Sn₃Ge₅Se₅Te₃ in Pm, neutral germanium vacancy (site 1 of 5), 32 atoms/cell by rVV10 (remark: doubtful: the cells may differ in a second way, such as a distortion that only some of them made, so their differences needn't come from the stated change) -> average displacement of first-nearest-neighbor atoms away from the defect site 0.362 Å, largest displacement of a host atom 1.165 Å
InGaAlN₃ in P3m1, neutral aluminum vacancy, 24 atoms/cell by DFT (r2SCAN) -> average displacement of first-nearest-neighbor atoms away from the defect site 0.294 Å, largest displacement of a host atom 0.296 Å